{"compound": "thermal atomic layer deposition of Ir on Ir(111) from Ir(CH2CHCH2)3 and (CH3)3CNH2, with Ir(CH2CHCH2)3 dosed first", "system": "doses: 10 Pa for 2 s then 100 Pa for 10 s, with 5 s purges", "method": "a mean-field microkinetic model on optB88-vdW//rev-vdW-DF2 (worse than guessing on published processes)", "remark": "this model missed its lab check; the precursor already loosens a ligand as it lands; the model has no sink for the precursor's carbon, so any that stays limits growth; no growth of Ir, with solid C favoured; that may be false, as this functional puts deposition too far uphill; not yet steady", "net Ir deposition per ALD cycle at 100 °C [atoms/nm²]": 0.00, "net Ir deposition per ALD cycle at 200 °C [atoms/nm²]": 0.024}